First-principles data

dicobalt hexacarbonyl tert-butylacetylene adsorbed on Si(100)-(2×1), with one F on each dimer atom, coverage 0.42 per nm², intact
functional: r²SCAN+rVV10
d_min(O_ads···Si_surf), nonbonded: 3.12 Å
largest Δd(Co-C) on adsorption: -0.026 Å
largest Δd(C-O) on adsorption: 0.010 Å